DFT results

At the r2SCAN+SOC level, a neutral missing La atom in tetragonal LaPtInGa2 (space group No. 129) (30-atom cell) shows an electronic DOS in a window of about ±0.4 eV centered on the Fermi energy of 0.458 states/eV per atom.

At the HSE level, a neutral missing O atom (3-fold site) in monoclinic RbKI2O6 (space group No. 6) (30-atom cell) shows a calculated widest DOS gap near the Fermi level EF of 3.356 eV and a calculated E_LUMO − E_HOMO of 3.356 eV.

At the GGA-PBEsol level, a (001) film of Fe4Zn3 (about 10 Å thick ({100} on the underlying cubic axes), with Hg for the outermost Zn) shows an avg. NN distance rNN of 2.514 Å, a vertical distance between the top and bottom atoms of 9.162 Å and a distance from a substituted site to the nearest host atom in the film of 2.784 Å.

At the r²SCAN level, a neutral native Cl interstitial in tetragonal K2NaMnCl6 (space group No. 87) (30-atom cell) (remark: doubtful) shows a net spin magnetisation per cell of 11 μ_B.